Computed values

Compound & Space group & System & Method & Remark & Calculated E_gap [eV] & expt. \\
\hline
LaZn4Ga2 & Cmmm & at 20 GPa & HSE06 hybrid DFT & - & 0.0 & - \\
LiIn2S3I & Cm & in the unit cell of LiIn2Se3I & MGGAC & - & 2.3 & - \\
K2TaNbO6 & P4/mmm & - & HSE06 hybrid DFT & - & 2.9 & KTa0.5Nb0.5O3 (alloy): band gap 3.6 eV \\
GaB2As2Sb & Imm2 & -0.5% biaxial strain in the (100) plane & r2SCAN meta-GGA & - & 0.0 & - \\
Hf2Pt2S3Se5 & P3m1 & -2% uniaxial strain along [1-100] & HSE06+D3 & - & 0.8 & - \\
rutile tin dioxide & P42/mnm & +0.8% [110] uniaxial strain & TASK & - & 2.7 & unstrained SnO2 (P42/mnm): band gap 3.6 eV (bulk) \\
CuCrO4 & Cmcm & - & r2SCAN meta-GGA & doubtful: this method may have relaxed the cell to another structure than the given one & 0.0 & - \\
VCoGe & Pnma & - & r2SCAN meta-GGA & - & 0.0 & - \\